First-principles data

crystal	symmetry	system	method	remark	result
PtAg3Cu4	Pmm2	Pd substituting for Cu (site 1 of 4), 6.25% Pd	PBEsol	-	D(E) averaged from about 0.4 eV below to about 0.4 eV above E_F 0.305 states/eV per atom
SrAg9Zn3	P-1	neutral Sr interstitial, 26-atom cell	HSE06	-	D(E) averaged from about 0.4 eV below to about 0.4 eV above E_F 0.282 states/eV per atom
HfGaAl2	I4/mmm, no. 139	Zn(Al) center, substitution level 1/18	HSE06	-	D(E) averaged from about 0.4 eV below to about 0.4 eV above E_F 0.261 states/eV per atom
ZrCuGe	P4/nmm, no. 129	-	r²SCAN+rVV10	-	D(E) averaged from about 0.4 eV below to about 0.4 eV above E_F 0.369 states/eV per atom
LaRhAl4Si2	P4/mmm, no. 123	-	SOGGA11	-	D(E) averaged from about 0.4 eV below to about 0.4 eV above E_F 0.312 states/eV per atom
Fe2CoAl4	I4/mmm, no. 139	neutral V(Co) center, supercell of 28 atoms	N12	doubtful: the average over energy may be far from the value at the Fermi level itself, and can even change the other way	D(E) averaged from about 0.4 eV below to about 0.4 eV above E_F 0.731 states/eV per atom
LaPdPb	P31m, no. 157	Sn(Pb) center, substitution level 1/9	r2SCAN	-	D(E) averaged from about 0.4 eV below to about 0.4 eV above E_F 0.394 states/eV per atom
ordered Hf0.5Zr0.5WC2	C2/m, no. 12	neutral V(Hf) center, supercell of 32 atoms	PBEsol	doubtful: it relaxed to a cell whose proportions differ from the given one's by over 8%	D(E) averaged from about 0.4 eV below to about 0.4 eV above E_F 0.260 states/eV per atom
RuPtAl2	P4/mmm	-	PBEsol	-	D(E) averaged from about 0.4 eV below to about 0.4 eV above E_F 0.200 states/eV per atom
BaCaLa2Rh	P4/mmm, no. 123	neutral O(i) center, supercell of 30 atoms	WC	-	D(E) averaged from about 0.4 eV below to about 0.4 eV above E_F 1.060 states/eV per atom
Zr5Ti2N7	R-3m	-	r²SCAN+SOC	-	D(E) averaged from about 0.4 eV below to about 0.4 eV above E_F 0.349 states/eV per atom
A15 Nb₃Ir	-	substitutional Bi on the Ir site, substitution level 1/8	optB88-vdW	-	D(E) averaged from about 0.4 eV below to about 0.4 eV above E_F 0.835 states/eV per atom
TaWIr3Co3	Amm2, no. 38	-	HSE12	-	D(E) averaged from about 0.4 eV below to about 0.4 eV above E_F 0.242 states/eV per atom; spin polarization around the Fermi energy 28.35 %; largest local spin magnetic moment μ_spin 2.141 μB
Zr2TiGa2	C2/m, no. 12	Sc(Ti) center, substitution level 1/7	r²SCAN+SOC	-	D(E) averaged from about 0.4 eV below to about 0.4 eV above E_F 0.835 states/eV per atom
Sr2InRh3Sn4	P-4m2, no. 115	-	r²SCAN+SOC	-	D(E) averaged from about 0.4 eV below to about 0.4 eV above E_F 0.578 states/eV per atom
CaMgPd	Pnma	-	vdW-DF3-opt1	-	D(E) averaged from about 0.4 eV below to about 0.4 eV above E_F 0.414 states/eV per atom
delta-Sb₂Te	-	substitutional Lu on the Sb site (site 1 of 3), substitution level 1/24	rev-vdW-DF2	-	D(E) averaged from about 0.4 eV below to about 0.4 eV above E_F 0.274 states/eV per atom
TiMo3Se7Te	P1, no. 1	Bi(Se) center (site 3 of 7), substitution level 1/14	optB88-vdW	-	D(E) averaged from about 0.4 eV below to about 0.4 eV above E_F 0.554 states/eV per atom
InGa2N2As	Imm2, no. 44	neutral V(Ga) center (next to 2 N), supercell of 30 atoms	r²SCAN+SOC	-	D(E) averaged from about 0.4 eV below to about 0.4 eV above E_F 0.092 states/eV per atom
TaW6Al	P4/mmm	-	r²SCAN+SOC	-	D(E) averaged from about 0.4 eV below to about 0.4 eV above E_F 0.592 states/eV per atom
VPt2Se4Te2	C2/m, no. 12	Bi(Te) center, substitution level 1/6	HSE06+D3(BJ)	-	D(E) averaged from about 0.4 eV below to about 0.4 eV above E_F 0.201 states/eV per atom; spin polarization around the Fermi energy 8.17 %; total magnetic moment per cell 5.162 μB; largest local spin magnetic moment μ_spin 1.872 μB
Ta4Nb2Si2C7P	P3m1	far pair	HSE06	-	D(E) averaged from about 0.4 eV below to about 0.4 eV above E_F 0.349 states/eV per atom
YMn4Si2	Cmmm, no. 65	-	PBEsol	-	D(E) averaged from about 0.4 eV below to about 0.4 eV above E_F 0.674 states/eV per atom
SrCaPd2Ga4Si2	C2	-	PBEsol	-	D(E) averaged from about 0.4 eV below to about 0.4 eV above E_F 0.324 states/eV per atom; Hill shear modulus 37.64 GPa; E_VRH 98.49 GPa; highest Gamma-point phonon wavenumber of the calculated cell 342.8 1/cm; E_mix (ref. CaPdGa2Si and SrPdGa2Si, both Imm2) 3.209 meV per atom; ν_VRH 0.308
Ta2GaC MAX phase	-	Sn(Ta) center, substitution level 1/16	r²SCAN+SOC	-	D(E) averaged from about 0.4 eV below to about 0.4 eV above E_F 0.344 states/eV per atom
Pt5Ni3Si8	Pm, no. 6	neutral V(Si) center (site 6 of 8), supercell of 32 atoms	r²SCAN+SOC	-	D(E) averaged from about 0.4 eV below to about 0.4 eV above E_F 0.251 states/eV per atom
Y4Pd3Cu	Pmm2, no. 25	-	HSE12s	-	D(E) averaged from about 0.4 eV below to about 0.4 eV above E_F 0.578 states/eV per atom
Ta4NbC4	I4/m	-	HSE12s	-	D(E) averaged from about 0.4 eV below to about 0.4 eV above E_F 0.284 states/eV per atom
Hf3Te	P1, no. 1	S(Te) center, substitution level 1/8	GAM	-	D(E) averaged from about 0.4 eV below to about 0.4 eV above E_F 0.653 states/eV per atom
BaCaMg	C2/m, no. 12	Zn(Mg) center, substitution level 1/12	SG4	doubtful: the average over energy may be far from the value at the Fermi level itself, and can even change the other way	D(E) averaged from about 0.4 eV below to about 0.4 eV above E_F 1.235 states/eV per atom
La8Sn5P	I-4, no. 82	neutral Sn(i) center, supercell of 28 atoms	rev-vdW-DF2	-	D(E) averaged from about 0.4 eV below to about 0.4 eV above E_F 0.754 states/eV per atom
La4Ni3O8 (La438)	I4/mmm, no. 139	Si(Ni) center (site 1 of 2), substitution level 1/6	r²SCAN+rVV10	-	D(E) averaged from about 0.4 eV below to about 0.4 eV above E_F 0.095 states/eV per atom; spin polarization around the Fermi energy -0.53 %; total magnetic moment per cell 5.368 μB; largest local spin magnetic moment μ_spin 1.273 μB